DFT results

compound, method, remark, zero-frequency dielectric constant
amorphous Si₀.₇₈Ca₀.₂₂O₀.₄₇N₀.₈₇, r²SCAN, a learned potential made the glass, 9.548
amorphous Ta₂O₅-SiO₂-Al₂O₃-La₂O₃ (molar ratio 41.5:46.2:6.2:6.2), r²SCAN, a learned potential made the glass, 11.806
amorphous Se₇₅Ge₁₆S₉, r²SCAN, a learned potential made the glass, 8.134
amorphous SiO₂-doped ZrO₂ (22 mol% SiO₂), r²SCAN, a learned potential made the glass, 19.590
amorphous In₀.₆₄Zn₀.₂₁Sn₀.₁₅O₁.₄₇, r²SCAN, a learned potential made the glass, 15.627
amorphous Si32Ge29Se39, r²SCAN, a learned potential made the glass, 12.810
amorphous Nb39Ti34Hf27 oxide, r²SCAN, a learned potential made the glass, 24.434
amorphous Si75B13Al12 oxynitride with 16% N, r²SCAN, a learned potential made the glass, 4.358